DFT results

r2SCAN predicts that Pt3IrO8 (P63mc) has a Neel temperature of 53 K, a mean field temperature of 68 K, a Curie Weiss temperature of -25 K, a magnon bandwidth of 41 meV and a fastest magnon speed of 16 km/s.